Simulation summary

With r²SCAN, we obtain for C₂RhU₂ (I4/mmm, No. 139) a bare Drude plasma energy of 2.74 eV, a lowest bare plasma energy over all polarisations of 1.69 eV, a lowest plasmon energy ħω_pl of 16.56 eV, a solar absorptance αs (opaque) of 45 %, a luminous transmittance T_lum for a 10 nm thin film of 23 % and a spectral width of the indefinite-permittivity range of 0.00 eV. Calculations on Ca₄CuPt₂ (R-3m, No. 166) with r²SCAN yield a bare Drude plasma energy of 3.40 eV, a lowest bare plasma energy over all polarisations of 3.26 eV, a lowest plasmon energy ħω_pl of 10.03 eV, a localized surface plasmon resonance quality factor −ε1/ε2 at 633 nm of 0.17, a solar absorptance αs (opaque) of 41 % and a luminous transmittance T_lum for a 10 nm thin film of 34 %. Calculations on AlGa₅Mg (P4/mmm, No. 123) with r²SCAN yield a bare Drude plasma energy of 8.64 eV, a lowest bare plasma energy over all polarisations of 8.46 eV, a lowest plasmon energy ħω_pl of 13.87 eV, a localized surface plasmon resonance quality factor −ε1/ε2 at 633 nm of 1.1, a solar absorptance αs (opaque) of 17 % and a luminous transmittance T_lum for a 10 nm thin film of 8 %. With r²SCAN, we obtain for HfPd₅Sb (P4/mmm, No. 123) a bare Drude plasma energy of 2.58 eV, a lowest bare plasma energy over all polarisations of 2.29 eV, a solar absorptance αs (opaque) of 42 %, a luminous transmittance T_lum for a 10 nm thin film of 13 %, a spectral width of the indefinite-permittivity range of 0.00 eV and a mean imaginary dielectric constant ε₂ due to interband transitions at wavelengths of 800 to 2500 nm of 35. With r²SCAN, we obtain for YRh2B (Cmcm) a bare Drude plasma energy of 3.00 eV, a lowest bare plasma energy over all polarisations of 2.87 eV, a lowest plasmon energy ħω_pl of 9.66 eV, a solar absorptance αs (opaque) of 43 %, a luminous transmittance T_lum for a 10 nm thin film of 22 % and a spectral width of the indefinite-permittivity range of 0.00 eV. Calculations on AlTi₂Zn₂ (Cmmm, No. 65) with r²SCAN yield a bare Drude plasma energy of 3.39 eV, a lowest bare plasma energy over all polarisations of 2.62 eV, a lowest plasmon energy ħω_pl of 15.73 eV, a solar absorptance αs (opaque) of 43 %, a luminous transmittance T_lum for a 10 nm thin film of 25 % and a spectral width of the indefinite-permittivity range of 0.00 eV. Calculations on CuZnZr₄ (P4/mcc, No. 124) with r²SCAN yield a bare Drude plasma energy of 2.70 eV, a lowest bare plasma energy over all polarisations of 2.56 eV, a lowest plasmon energy ħω_pl of 16.05 eV, a localized surface plasmon resonance quality factor −ε1/ε2 at 633 nm of 0.39, a solar absorptance αs (opaque) of 35 % and a luminous transmittance T_lum for a 10 nm thin film of 23 %. Calculations on As₂NiPd₂ (Ibam, No. 72) with r²SCAN yield a bare Drude plasma energy of 4.58 eV, a lowest bare plasma energy over all polarisations of 3.75 eV, a lowest plasmon energy ħω_pl of 18.18 eV, a localized surface plasmon resonance quality factor −ε1/ε2 at 633 nm of 0.18, a solar absorptance αs (opaque) of 37 % and a luminous transmittance T_lum for a 10 nm thin film of 20 %.